DFT results

Calculations on a sheet of BiSbSe3 with PBE yield an electron effective mass of 0.11 m_e.
With PBE, we obtain for Ba2AgSb [Fm-3m] ((110)-plane biaxial strain: +1%) (remark: doubtful: the gap is so narrow that the bands may be inverted) an electron effective mass of 0.15 m_e.
Calculations on KF [Fm-3m] with revPBE+D3(BJ) yield an electron effective mass of 0.56 m_e.
Calculations on antifluorite K2Se (under biaxial strain of +3% in the (001) plane, other dimensions fixed) with r²SCAN yield an electron effective mass of 0.34 m_e.
With PBE+rVV10L, we obtain for cubic perovskite YAlO3 [Pm-3m] an electron effective mass of 0.46 m_e.
With PBEsol, we obtain for CdSiP2 [I-42d] (on the lattice of CdSiAs2) an electron effective mass of 0.09 m_e.
With GLLB-SC, we obtain for KLi6BiO6 [R-3m] an electron effective mass of 0.68 m_e.
Calculations on RbSrLaWO6 [F-43m] with PBE yield an electron effective mass of 0.70 m_e.
With rev-vdW-DF2, we obtain for h-BN [P63/mmc] (-2% uniaxial deformation along [11-20]) an electron effective mass of 0.52 m_e.
Calculations on double perovskite LiSr2ReO6 [Fm-3m] (+3% strain along the [111] axis, no transverse cell relaxation) with r²SCAN yield an electron effective mass of 1.00 m_e.
With PBEsol, we obtain for CaMg3H8 [Immm] (at 4.5 GPa) an electron effective mass of 0.54 m_e.
Calculations on Ga7P6As [Imm2] with PBE yield an electron effective mass of 0.09 m_e.